crystal	system	theory	remark	result
amorphous InGaZnO4 with 6.9 OH per nm²	surface O atom (bonded to Ga and In, and to Al of the adsorbate; 1.2 Å below the adsorbate-free surface's top heavy atom) beside the adsorbed product of the step O-AlMe2* + H2O → O-AlMe(OH)* + CH4 (earlier: AlMe3 monomer binds at O-H and loses Me as CH4), coverage 0.86 per nm²	PBEsol ΔSCF on r²SCAN+rVV10 geometries	its lab check passed, but had no case like this; one small patch, and a learned potential made the glass; the surface is metastable, as it has a lower form; the product may have lower forms	oxygen 1s ionisation energy referred to the adsorbate-free surface's vacuum level after calibration against a single measured line 535.44 eV; XPS chemical shift of O 1s from the substrate component 0.80 eV
α-cristobalite SiO2(101) with 4.9 single silanols per nm²	O atom (in ClMoO2; bonded to Mo; accepting an H bond from O; one of 2 alike) of the adsorbed product of the step O-SiMe3* + MoO2Cl2 → O-MoO2Cl* + SiMe3Cl (earlier: SiMe3(NMe2) binds at O-H and loses NMe2 as HNMe2), coverage 0.61 per nm²	r²SCAN ΔSCF on r²SCAN+rVV10 geometries	its lab check passed, but had no case like this; the product may have lower forms	oxygen 1s ionisation energy referred to the adsorbate-free surface's vacuum level after calibration against a single measured line 537.22 eV; XPS chemical shift of O 1s from the substrate component -0.75 eV; O 1s initial-state shift vs. the substrate line 0.60 eV; final-state term of ΔEB(O 1s) relative to the substrate peak -1.35 eV
pristine molybdenum (110) substrate	O atom (bonded to C, and to 2 Mo of the surface) of intact adsorbed CF3COOH, coverage 0.89 per nm²	PBEsol ΔSCF on r²SCAN+rVV10 geometries	its lab check passed, but had no case like this	O 1s binding energy (referenced to the Fermi level, calibrated to one measured line) 531.62 eV
hydroxylated α-Al2O3(0001), with 15.3 bridging OH per nm²	surface O atom (bonded to H and Al, and to W of the adsorbate; donating an H bond to O; 0.5 Å above the adsorbate-free surface's top heavy atom) beside intact adsorbed WF6, coverage 0.73 per nm²	PBEsol ΔSCF on r²SCAN+rVV10 geometries	its lab check passed, but had no case like this; a bond of the surface opens	oxygen 1s ionisation energy referred to the adsorbate-free surface's vacuum level after calibration against a single measured line 536.50 eV; XPS chemical shift of O 1s from the substrate component 2.16 eV
Ru(0001) slab with an ordered (2×2) overlayer of O adatoms in threefold hcp positions (¼ monolayer)	surface O atom (bonded to 3 Ru, and to Mo of the adsorbate; level with the adsorbate-free surface's top heavy atom) beside intact adsorbed MoOCl4, coverage 0.99 per nm²	RPBE ΔSCF on r²SCAN+rVV10 geometries	its lab check passed, but had no case like this; at best metastable, as a reacted form is lower	O 1s binding energy (referenced to the Fermi level, calibrated to one measured line) 530.97 eV
hydroxylated (-111) face of monoclinic-phase HfO2 bearing 2.3 terminal and 2.3 bridging OH groups per square nanometer	O atom (bonded to H and C, and to Hf of the surface; donating an H bond to O) of intact adsorbed acetylacetone (enol), coverage 0.76 per nm²	HSE06 ΔSCF on r²SCAN+rVV10 geometries	its lab check passed, but had no case like this; at best metastable, as a reacted form is lower; a bond of the surface opens	oxygen 1s ionisation energy referred to the adsorbate-free surface's vacuum level after calibration against a single measured line 537.40 eV; XPS chemical shift of O 1s from the substrate component 2.21 eV
adsorbate-free (111) surface of CoSi2 with Si/Co/Si as its top three atomic layers	O atom (bonded to C and Si, and to Si of the surface; one of 3 alike) of intact adsorbed Si(OEt)4, coverage 0.91 per nm²	PBEsol ΔSCF on r²SCAN+rVV10 geometries	its lab check passed, but had no case like this	O 1s binding energy (referenced to the Fermi level, calibrated to one measured line) 532.76 eV
fluorinated (-111) surface of monoclinic ZrO2 with 18.0 F atoms per nm²	-	PBEsol ΔSCF on r²SCAN+rVV10 geometries	its lab check passed, but had no case like this; the surface is metastable, as it has a lower form	interior O 1s BE (depth ≈ 5 Å, vs. E_vac, one-point calibration to experiment) 537.52 eV
Si(100)-(2×1) with every dimer capped by one OH and one H, the OH groups aligned on one side of the row	surface O atom (bonded to H and Si, and to Ga of the adsorbate; donating an H bond to O; level with the adsorbate-free surface's top heavy atom) beside intact adsorbed GaMe3, coverage 0.85 per nm²	r²SCAN ΔSCF on r²SCAN+rVV10 geometries	its lab check passed, but had no case like this	oxygen 1s ionisation energy referred to the adsorbate-free surface's vacuum level after calibration against a single measured line 536.95 eV
bare RuAl(110)	O atom (in CO; bonded to C; one of 2 alike) of reacted W(CO)6 (split into C4O4W (on Al and Ru) and 2 × CO (on Ru)), coverage 1.00 per nm²	PBEsol ΔSCF on r²SCAN+rVV10 geometries	its lab check passed, but had no case like this; other products may be lower	O 1s binding energy (referenced to the Fermi level, calibrated to one measured line) 531.75 eV
gaseous dicobalt octacarbonyl (Co2(CO)8)	O atom (bonded to C; O-C 1.16 Å; one of 2 alike), isolated molecule	PBEsol ΔSCF on r²SCAN+rVV10 geometries	-	O 1s ionization potential (IP, relative to vacuum, aligned to one experimental line) 538.86 eV; EB(O 1s) − EB(O 1s of O bonded to 2 H in gas-phase H2O) -1.04 eV
β-Si3N4(0001) (6.0 NH2/nm², 6.0 NH/nm²)	O atom (in CH3O3S, which has no bond to the surface; bonded to S; accepting an H bond from N; one of 3 alike) of reacted MeSO3H (split into CH3O3S (with no bond to the surface) and H (on N)), coverage 0.67 per nm²	r²SCAN ΔSCF on r²SCAN+rVV10 geometries	its lab check passed, but had no case like this; other products may be lower	oxygen 1s ionisation energy referred to the adsorbate-free surface's vacuum level after calibration against a single measured line 535.30 eV
(0001) GaN capped with Al2O3	mean line of the regular O atoms inside the amorphous Al2O3 in a stack	r²SCAN ΔSCF on HSE06 geometries	one small model of the interface; the glass has partly ordered	O 1s BE referenced to the GaN VBM (calibrated to a single experimental peak) 530.07 eV
hydroxylated (0001) surface of wurtzite ZnO with 5.6 bridging OH groups per nm²	surface O atom (bonded to H and Zn; accepting an H bond from O; 0.2 Å above the adsorbate-free surface's top heavy atom) beside the adsorbed product of the step O-H* + ZrCl4 → O-ZrCl3* + HCl, coverage 0.92 per nm²	HSE06 ΔSCF on r²SCAN+rVV10 geometries	its lab check passed, but had no case like this; the slab has an unscreened polarization field; the slab's own field lowers the top's lines by roughly 0.2 eV against the substrate's; the product may have lower forms	oxygen 1s ionisation energy referred to the adsorbate-free surface's vacuum level after calibration against a single measured line 534.04 eV; XPS chemical shift of O 1s from the substrate component 0.92 eV